First-principles data

With PBEsol, we obtain for Sb on Ge's site next to Si on Ge's site in diamond-cubic Ge (Fd-3m) (at the measured lattice, charge +1, C3v symmetry) a ⟨d(Si–Ge)⟩ (defect Si, 3 neighbors, 64-site cell, 1 k-point) of 2.401 Å.